S segregated to the coincidence interface between Mo(110) and Ti(0001), ground-state site, 1 solute atom / 1.05 nm², 15:14 surface-cell match, in-plane rotation 0.4°, strain in Ti 1.4% and -0.6% | r2SCAN (remark: an idealized interface, with no sites tried inside the Ti; the partner has distorted; a lower, rearranged form isn't counted) | nearest Ti neighbour distance from the S solute 2.36 Å | nearest Mo neighbour distance from the S solute 2.45 Å | Hirshfeld-projected local moment on the S impurity atom 0.01 μ_B | Voronoi volume of the S solute 13.0 Å^3